Simulation summary

Crystal  Case  Functional  Remark  Result
clean α-Al2O3(0001)  surface O atom (bonded to 3 Al, and to Hf of the adsorbate; level with the adsorbate-free surface's top heavy atom) beside the adsorbed product of the step HfCl3* → HfCl2* + Cl* (earlier: HfCl4 dissociates at its bond to Cl), areal coverage of 0.73 per square nanometer  r²SCAN ΔSCF on r²SCAN+rVV10 geometries  its lab check passed, but had no case like this; the product may have lower forms  O 1s binding energy (referenced to the vacuum level of the adsorbate-free surface, calibrated to one measured line) 536.74 eV; oxygen 1s core-electron binding energy shift (ΔCEBE) from the same level in the substrate 1.40 eV; O 1s BE shift from the substrate line (initial-state part only) 1.48 eV; relaxation contribution to the O 1s chemical shift with respect to the substrate peak -0.08 eV
α-cristobalite SiO2(101) with 4.9 Q³ silanols/nm²  surface O atom (bonded to Si, and to Hf of the adsorbate; 0.4 Å below the adsorbate-free surface's top heavy atom) beside the adsorbed product of the step Hf-O-H* + Zr(NMe2)4 → Hf-O-Zr(NMe2)3* + HNMe2 (earlier: HfCl4 binds at O-H and loses Cl as HCl, then H2O replaces the grafted group's Cl with OH, releasing HCl (three times)), areal coverage of 0.61 per square nanometer  r²SCAN ΔSCF on r²SCAN+rVV10 geometries  its lab check passed, but had no case like this; the product may have lower forms  O 1s binding energy (referenced to the vacuum level of the adsorbate-free surface, calibrated to one measured line) 537.00 eV; oxygen 1s core-electron binding energy shift (ΔCEBE) from the same level in the substrate -0.97 eV; O 1s BE shift from the substrate line (initial-state part only) -0.34 eV; relaxation contribution to the O 1s chemical shift with respect to the substrate peak -0.63 eV
clean Si(100)-p(2×2) with buckled dimers  O atom (bonded to C, and to Si of the surface) of intact adsorbed HCHO, areal coverage of 0.85 per square nanometer  PBEsol ΔSCF on r²SCAN+rVV10 geometries  -  O 1s binding energy (referenced to the vacuum level of the adsorbate-free surface, calibrated to one measured line) 536.28 eV
clean m-HfO2(-111)  surface O atom (bonded to 3 Hf, and to Hf of the adsorbate; 0.4 Å below the adsorbate-free surface's top heavy atom) beside intact adsorbed HfCp(NMe2)3, areal coverage of 0.76 per square nanometer  r²SCAN ΔSCF on r²SCAN+rVV10 geometries  its lab check passed, but had no case like this  O 1s binding energy (referenced to the vacuum level of the adsorbate-free surface, calibrated to one measured line) 535.18 eV; oxygen 1s core-electron binding energy shift (ΔCEBE) from the same level in the substrate -0.30 eV; O 1s BE shift from the substrate line (initial-state part only) -0.15 eV; relaxation contribution to the O 1s chemical shift with respect to the substrate peak -0.15 eV
TiN(001)/a-HfO2/TiN(001) stack with 5.2 extra O atoms per nm²  added O atom (bonded to 2 Hf at 1.88 to 1.95 Å with an angle of 137°; 4.3 Å into the amorphous HfO2 from the electrode's outer plane) at interstitial O (4.3 Å into the amorphous HfO2 from the electrode's outer plane) in a stack  r²SCAN ΔSCF  atoms' shifts narrowly missed their lab check; one small model of the interface; the stack has a lower, rebuilt form; includes a wider rearrangement of the stack; atoms move off their sites; the oxide's binding energies are probably too high  oxygen 1s photoelectron binding energy E_b below the Fermi level, calibrated to one experimental reference line 529.54 eV
amorphous InGaZnO4 with 6.9 OH per nm²  surface O atom (bonded to Ga and In; accepting an H bond from N; 1.2 Å below the adsorbate-free surface's top heavy atom) beside reacted ZrCp(NMe2)3 (turned into C11H24N3Zr (with H from the slab, on Ga and O)), coverage 0.86 per nm²  PBEsol ΔSCF on r²SCAN+rVV10 geometries  its lab check passed, but had no case like this; one small patch, and a learned potential made the glass; the surface is metastable, as it has a lower form; other products may be lower  O 1s binding energy (referenced to the vacuum level of the adsorbate-free surface, calibrated to one measured line) 534.60 eV; oxygen 1s core-electron binding energy shift (ΔCEBE) from the same level in the substrate -0.04 eV
clean RuAl(110)  O atom (in CO; bonded to C; one of 2 alike) of reacted W(CO)6 (split into C4O4W (on Al and Ru) and 2 × CO (on Ru)), areal coverage of 1.00 per square nanometer  RPBE ΔSCF on r²SCAN+rVV10 geometries  its lab check passed, but had no case like this; other products may be lower  binding energy of the O 1s photoemission line (zero at the Fermi level, calibrated using one measured line) 531.66 eV
amorphous Al2O3 on the (001) surface of SnO  mean line of the regular O atoms inside the amorphous Al2O3 in a stack  PBEsol ΔSCF on HSE06+D3(BJ) geometries  one small model of the interface; includes this model's interface dipole  O 1s BE referenced to the SnO VBM (calibrated to a single experimental peak) 531.95 eV
Ru(0001), with a quarter layer of O in hcp hollows (2×2)  O atom (in Cl3MoO; bonded to Mo) of reacted MoOCl4 (split into Cl3MoO (on O and Ru) and Cl (on Ru)), coverage 0.99 per nm²  PBEsol ΔSCF on r²SCAN+rVV10 geometries  its lab check passed, but had no case like this; other products may be lower  binding energy of the O 1s photoemission line (zero at the Fermi level, calibrated using one measured line) 530.28 eV
Mo(110) with one threefold-site O atom per two top-layer Mo atoms (2×1 periodicity)  O atom (bonded to C) of intact adsorbed tricarbonyl(1,3-cyclohexadiene)ruthenium, areal coverage of 0.89 per square nanometer  r²SCAN ΔSCF on r²SCAN+rVV10 geometries  its lab check passed, but had no case like this; at best metastable, as a reacted form is lower  binding energy of the O 1s photoemission line (zero at the Fermi level, calibrated using one measured line) 532.95 eV
Ir(111) slab with a p(2×2) array of O adatoms in threefold fcc positions (¼ monolayer)  O atom (bonded to Mo, and to Ir of the surface) of intact adsorbed MoO2Cl2, areal coverage of 0.98 per square nanometer  r²SCAN ΔSCF on r²SCAN+rVV10 geometries  its lab check passed, but had no case like this; a bond of the surface opens  binding energy of the O 1s photoemission line (zero at the Fermi level, calibrated using one measured line) 529.77 eV